crystal  space group  theory  remark  result
MgNa2SnS4  I-4  HSE06  -  highest phonon frequency at q = 0 for the cell used in the calculation 361.7 cm-1
wurtzite InAs  P63mc  PBEsol  -  highest phonon frequency at q = 0 for the cell used in the calculation 219.1 cm-1
SnSi3  Pmn21  r2SCAN  -  highest phonon frequency at q = 0 for the cell used in the calculation 486.3 cm-1
K3Bi3TeS2Se3  Cm  r2SCAN  -  highest phonon frequency at q = 0 for the cell used in the calculation 211.8 cm-1; mixing energy relative to KBiSSe and KBiTeSe in the R3m structure 16.03 meV per atom
cubic MgTe  F-43m  PBEsol  -  highest phonon frequency at q = 0 for the cell used in the calculation 237.7 cm-1
triclinic Al4TeSe3At4  P1  rVV10  -  highest phonon frequency at q = 0 for the cell used in the calculation 377.9 cm-1; mixing energy relative to AlSeAt and AlTeAt in the C2/m structure 5.687 meV per atom
monoclinic MnPdNi2  C2/m  SevenNet-0 (machine-learned potential)  -  highest phonon frequency at q = 0 for the cell used in the calculation 238.7 cm-1
trigonal PbB2S3F2  P31m  BEEF-vdW  -  highest phonon frequency at q = 0 for the cell used in the calculation 949.5 cm-1
rhombohedral Y2S2Se  R-3m  PET-OMAD-S+D3(BJ) (machine-learned potential)  -  highest phonon frequency at q = 0 for the cell used in the calculation 304.5 cm-1
rhombohedral AgBiO2  R-3m  MACE-MPA-0 (machine-learned potential)  -  highest phonon frequency at q = 0 for the cell used in the calculation 493.0 cm-1
monoclinic ScGaBi2S6  Pm  HSE06  -  highest phonon frequency at q = 0 for the cell used in the calculation 360.9 cm-1; mixing energy relative to ScBiS3 and GaBiS3 in the P21/m structure 22.71 meV per atom
rhombohedral SrZrN2  R-3m  HSE06  -  highest phonon frequency at q = 0 for the cell used in the calculation 608.2 cm-1
normal spinel Mg2SnO4  -  r2SCAN  -  highest phonon frequency at q = 0 for the cell used in the calculation 728.2 cm-1
tetragonal BaSiClF5  I4mm  PBEsol  -  highest phonon frequency at q = 0 for the cell used in the calculation 712.9 cm-1
3R-InCuO2  -  r2SCAN  -  highest phonon frequency at q = 0 for the cell used in the calculation 669.5 cm-1
CsAgZnSe2  I-4m2  PBEsol  doubtful: it relaxed to a cell whose proportions differ from the given one's by over 8%  highest phonon frequency at q = 0 for the cell used in the calculation 178.8 cm-1
hexagonal YSeF  P-6m2  PET-MAD-S 1.6+D3(BJ) (machine-learned potential)  -  highest phonon frequency at q = 0 for the cell used in the calculation 373.7 cm-1
1T-PtS2  P-3m1  r2SCAN+D3(BJ)  -  highest phonon frequency at q = 0 for the cell used in the calculation 358.3 cm-1
orthorhombic Zr3Pd4BiAs3  I222  r2SCAN  -  highest phonon frequency at q = 0 for the cell used in the calculation 244.4 cm-1; mixing energy relative to Zr3Pd4As4 and Zr3Pd4Bi4 in the I-42m structure 23.04 meV per atom
cubic Mn3Pt  Pm-3m  r2SCAN  doubtful  highest phonon frequency at q = 0 for the cell used in the calculation 309.4 cm-1
tetragonal Hf3GeO8  I-42m  r2SCAN+D3(BJ)  -  highest phonon frequency at q = 0 for the cell used in the calculation 776.3 cm-1
h-BN-type ZnO  P63/mmc  PET-OMat-S (machine-learned potential)  -  highest phonon frequency at q = 0 for the cell used in the calculation 513.7 cm-1
cubic La3ScS  Pm-3m  HSE06  -  highest phonon frequency at q = 0 for the cell used in the calculation 330.1 cm-1
tetragonal KZnHgGaSe4  I-4  r2SCAN  -  highest phonon frequency at q = 0 for the cell used in the calculation 228.8 cm-1